Calculated properties

formula & case & theory & remark & defect transition level (+1/0) above E_V of In₀.₅Ga₀.₅As [eV] & defect transition level (0/-1) above E_V of In₀.₅Ga₀.₅As [eV] \\
\hline
Ga dangling bond (backed by two As and one O) with an added S near the Al₂O₃/cation-terminated In₀.₅Ga₀.₅As(001) interface & 0.4 Å into the In0.5Ga0.5As from interface 1, the upper cation-terminated (001) face of In0.5Ga0.5As against Al2O3 & HISS & one site in one model; one charge is only metastable; a lower structure may be missing; the passivant also bonds to other atoms; the same calculation in HSE06 missed its lab check & 1.14 & -0.04 \\